NiAs-type nickel(II) sulfide, uniaxially strained by +2% along [1-100] by DFT-PBE → density of states within about 0.2 eV of the Fermi level 0.617 states/eV per atom
VNbSe4, sheet, on the lattice of VNbS4 by DFT-PBE → density of states within about 0.2 eV of the Fermi level 1.041 states/eV per atom
Nb4AsP3 in Pmm2, No. 25 by SCAN → density of states within about 0.2 eV of the Fermi level 0.126 states/eV per atom
AgIn in Pm, No. 6, (001) in-plane biaxial strain of +0.8% by DFT (LDA) → density of states within about 0.2 eV of the Fermi level 0.314 states/eV per atom
Ni2GeSi in Pmn2_1, No. 31, uniaxially strained by +2% along [010], zero transverse strain by PW91 → density of states within about 0.2 eV of the Fermi level 0.299 states/eV per atom
IrCoSi2 in Pmn2_1, No. 31 by r2SCAN+rVV10 → density of states within about 0.2 eV of the Fermi level 0.352 states/eV per atom
fluorite-type AuIn2 by r2SCAN+D3(BJ) → density of states within about 0.2 eV of the Fermi level 0.329 states/eV per atom, mean Fermi velocity 12.04 10⁵ m/s, shear modulus (Hill average) 23.42 GPa, Young's modulus (Hill average) 63.60 GPa, elastic constant C11 99.89 GPa, elastic constant C12 62.02 GPa
Ti2Ag in I4/mmm, No. 139 by DFT-r2SCAN → density of states within about 0.2 eV of the Fermi level 0.592 states/eV per atom, mean Fermi velocity 3.594 10⁵ m/s